Simulation summary

Task: estimate the PBEsol+D3(BJ) result for CdGePAs in #24.
Answer: calculated band gap 0.21 eV

Task: estimate the HSE06 result for K3Ag3SbAs in R3m (at 3 GPa).
Answer: calculated band gap 1.66 eV

Q: What does PBEsol give for Li2HgGeS3Se in Cm?
A: The calculated band gap is 1.43 eV.

Q: What does mBJ give for Na$_2$H$_4$ScO$_4$Cl in #129 (using the Na$_2$H$_4$AlO$_4$Cl cell parameters)?
A: The calculated band gap is 7.06 eV.